Simulation summary

compound & space group & theory & result \\
\hline
TlSr(CO$_{3}$)$_{2}$ & C2/c & r²SCAN & interband ε2 (0.5 eV) 12; interband ε2 (0.75 eV) 3.9; interband ε2 (1 eV) 0.63; interband ε2 (1.25 eV) 0.20; interband ε2 (1.5 eV) 0.55; interband ε2 (2 eV) 1.6 \\
ZrCu & P2$_{1}$/m & r²SCAN & interband ε2 (3 eV) 12; interband ε2 (5 eV) 6.9 \\
BaSr$_{2}$Pt$_{9}$ & R$\bar{3}$m & r²SCAN & interband ε2 (3 eV) 11; interband ε2 (5 eV) 5.8 \\
Y$_{3}$PtAl$_{5}$ & P$\bar{6}$2m & r²SCAN & interband ε2 (0.5 eV) 31; interband ε2 (0.75 eV) 30; interband ε2 (1 eV) 25; interband ε2 (1.25 eV) 20; interband ε2 (1.5 eV) 22; interband ε2 (2 eV) 23 \\
SrMg$_{2}$CrH$_{8}$ & P$\bar{3}$m1 & r²SCAN & interband ε2 (3 eV) 1.3; interband ε2 (5 eV) 3.2 \\
RhCu & R-3m & r²SCAN & interband ε2 (3 eV) 12; interband ε2 (5 eV) 5.0 \\
Pd$_{4}$BiSb & C2/m & r²SCAN & interband ε2 (3 eV) 12; interband ε2 (5 eV) 7.9 \\
Zr$_{2}$VAl & P4/mmm & r²SCAN & interband ε2 (0.5 eV) 43; interband ε2 (0.75 eV) 32; interband ε2 (1 eV) 25; interband ε2 (1.25 eV) 23; interband ε2 (1.5 eV) 25; interband ε2 (2 eV) 25 \\